* bare Al(111) surface, ordered monolayer of the phosphonic acid C18H39O3P (R-PO(OH)2 → RPO3H* + ½ H2, R = octadecyl): rev-vdW-DF2 (remark: this kind of calculation missed its lab check) grafting density σ with minimum energy per molecule (σ = 3.63, 4.15 or 4.84) 3.63 molecules/nm²
* bare Ag(111) surface, ordered monolayer of the phosphonic acid C12H24F3O3P (R-PO(OH)2 → RPO3H* + ½ H2, R = 12,12,12-trifluorododecyl): rev-vdW-DF2 (remark: this kind of calculation missed its lab check) grafting density σ with minimum energy per molecule (σ = 3.47, 3.97 or 4.63) 3.97 molecules/nm²